C4H4Cl2 (P-1, triclinic) (under 1.5 GPa) was studied in TASK, where its conduction-band effective mass equals 1.17 mₑ.